r²SCAN with hybrid band edges predicts that amorphous Sr0.9Si0.1O1.1 on 4H-SiC (remark: a learned potential made the glass; this method failed a lab check: barrier for electrons) has a conduction band discontinuity (barrier for electrons) of -0.176 eV.
r²SCAN with HSE06 band edges gives the zinc selenide (110)/Au3Cu interface (remark: this method failed its lab check) a Schottky barrier Φn of 1.08 eV and a Schottky barrier Φp of 1.21 eV.
r²SCAN with HSE06 band edges gives the indium phosphide (110)/lutetium interface (remark: this method failed a lab check: a barrier's change between two contacts on one III–V crystal; this method failed a lab check: a barrier's change between two nitrides or other such compounds on Si or Ge) a Schottky barrier Φn of 0.26 eV and a Schottky barrier Φp of 1.07 eV.
r²SCAN+rVV10 with HSE06 band edges gives niobium phosphide (001)/AgLaOS(001) (remark: this method failed a lab check: a barrier's change between two metals on one substrate) a Schottky barrier Φn of -0.03 eV and a Schottky barrier Φp of 2.43 eV.
r²SCAN with HSE06 band edges gives the zinc selenide (110)/Ru2Si interface (remark: this method failed a lab check: a barrier's change between two contacts on one III–V crystal; this method failed a lab check: a barrier's change between two nitrides or other such compounds on Si or Ge) a Schottky barrier Φn of 0.91 eV and a Schottky barrier Φp of 1.38 eV.
r²SCAN+rVV10 with HSE06 band edges gives I4/mcm Ta2Ni(110) on P4/mmm Ca3BN3(110) (remark: this method failed a lab check: a barrier's change between two metals on one substrate) a Schottky barrier Φn of -0.15 eV and a Schottky barrier Φp of 1.44 eV.
r²SCAN+rVV10 with HSE06 band edges predicts that nickel(001) on top of lead(II) oxide (001) (litharge type) has a Schottky barrier Φn of 0.74 eV. As measured, Ni on PbO has a Schottky barrier for electrons of 0.96 eV (300 K, n-type).
r²SCAN+rVV10 with HSE06 band edges gives P21/m MoTe2(001) on P63/mmc WS2(0001) (remark: this method failed a lab check: a barrier's change between two metals on one substrate) a Schottky barrier Φn of 0.85 eV and a Schottky barrier Φp of 0.66 eV.
r²SCAN with HSE06 band edges predicts that the c-BN(110)/ZrGa interface (remark: this method failed its lab check) has a Schottky barrier Φn of 2.69 eV and a Schottky barrier Φp of 3.10 eV.
r²SCAN+rVV10 with HSE06 band edges gives single-layer gallium telluride contacted by tantalum(110) (remark: the sheet didn't stay whole; this method failed a lab check: a barrier's change between two contacts, against spectra) a Schottky barrier Φn of 0.864 eV and a Schottky barrier Φp of 1.259 eV.
r²SCAN+rVV10 with HSE06 band edges gives W(110) on Zr-ended SrZrO3(101) (orthorhombic perovskite structure) a Schottky barrier Φn of 1.59 eV.
r²SCAN+rVV10 with HSE06 band edges gives copper(111) on top of magnesium titanate (0001) (ilmenite type) a Schottky barrier Φn of 2.40 eV.
r²SCAN with HSE06 band edges gives the O-terminated diamond(110)/AuCu3 interface (remark: this method failed its lab check) a Schottky barrier Φn of 3.29 eV and a Schottky barrier Φp of 2.01 eV.
r²SCAN with HSE06 band edges predicts that the silicon(100)/yttrium interface (remark: this method failed a lab check: a barrier's change between two contacts on one III–V crystal; this method failed a lab check: a barrier's change between two nitrides or other such compounds on Si or Ge) has a Schottky barrier Φn of 0.12 eV and a Schottky barrier Φp of 0.99 eV. Experiment gives Y on Si a Schottky barrier for electrons of 0.4 eV (n-type) and a Schottky barrier for holes of 0.7 eV (p-type).
r²SCAN with HSE06 band edges gives the zinc oxide (0001)/Pd2Ga interface (remark: this method failed its lab check) a Schottky barrier Φn of -0.04 eV and a Schottky barrier Φp of 2.54 eV.
r²SCAN+rVV10 with HSE06 band edges gives diniobium carbide (100)/trigonal silica(10-10) (remark: this method failed a lab check: a barrier's change between two metals on one substrate) a Schottky barrier Φn of 2.05 eV and a Schottky barrier Φp of 5.82 eV.
r²SCAN with HSE06 band edges predicts that the aluminum antimonide (001)/ScNi interface (remark: this method failed its lab check) has a Schottky barrier Φn of 0.68 eV and a Schottky barrier Φp of 0.89 eV.
r²SCAN with HSE06 band edges predicts that the aluminum phosphide (110)/Ni2In interface (remark: this method failed its lab check) has a Schottky barrier Φn of 0.82 eV and a Schottky barrier Φp of 1.44 eV.
r²SCAN with HSE06 band edges gives the gallium phosphide (100)/Y5Sn3 interface (remark: this method failed its lab check) a Schottky barrier Φn of 0.90 eV and a Schottky barrier Φp of 1.33 eV.
r²SCAN with HSE06 band edges predicts that the silicon(111)/Er5Si3 interface, with interfacial Zr (remark: this method failed its lab check; 4f levels left out) has a Schottky barrier Φn of 0.24 eV and a Schottky barrier Φp of 0.88 eV.
r²SCAN with HSE06 band edges predicts that TiH2 on ZnO(10-10) (remark: this method failed its lab check) has a Schottky barrier Φn of -0.24 eV and a Schottky barrier Φp of 2.74 eV.
r²SCAN+rVV10 with HSE06 band edges predicts that lithium(111)/hafnium disulfide (0001) (remark: this method failed a lab check: a barrier's change between two metals on one substrate) has a Schottky barrier Φn of 0.21 eV and a Schottky barrier Φp of 1.63 eV.
r²SCAN+rVV10 with HSE06 band edges gives indium(101) on top of sodium oxide (111) (antifluorite type) a Schottky barrier Φn of 1.74 eV.
r²SCAN with HSE06 band edges gives NiB on Si(001) (remark: this method failed its lab check) a Schottky barrier Φn of 0.53 eV and a Schottky barrier Φp of 0.59 eV.